Compound, Theory, Remark, Result
a single Ti adatom on Ag(111) under 3% of biaxial compression, r2SCAN+rVV10, not checked against measurements, hopping diffusion barrier in the easiest direction 0.008 eV
isolated Os adatom on the bare InP(110) surface, rev-vdW-DF2, "the same calculation in r2SCAN+rVV10 missed its lab check on barriers; a lower site may have been missed; the adatom is metastable, as it's lower once it enters or rearranges the surface; it may sink or react before it hops; assumes that the spin changes freely along the path", hopping diffusion barrier in the easiest direction 1.093 eV
single V atom adsorbed on Mo(110), r2SCAN+rVV10, this method missed its lab check on barriers; functionals disagree on its spin, hopping diffusion barrier in the easiest direction 0.410 eV
a single Co adatom on two layers of pseudomorphic Cu on Ru(0001), r2SCAN+rVV10, not checked against measurements; the added element's arrangement is assumed, hopping diffusion barrier in the easiest direction 0.077 eV; barrier for exchange with a surface atom 0.394 eV
single Co adatom on Al(111) with In in a quarter of its top layer, r2SCAN+rVV10, "not checked against measurements; the adatom is metastable, as it's lower once it enters or rearranges the surface; functionals disagree on its spin; the added element's arrangement is assumed", hopping diffusion barrier in the easiest direction 0.696 eV; barrier for exchange with a surface atom 0.602 eV
single sodium adatom supported on monolayer SnS2 in the 1T phase, PBEsol, the same calculation in r2SCAN+rVV10 missed its lab check on barriers, hopping diffusion barrier in the easiest direction 0.108 eV
a single Cr adatom on Pt(100), r2SCAN+rVV10, this method missed its lab check on barriers, hopping diffusion barrier in the easiest direction 0.877 eV; barrier for exchange with a surface atom 0.610 eV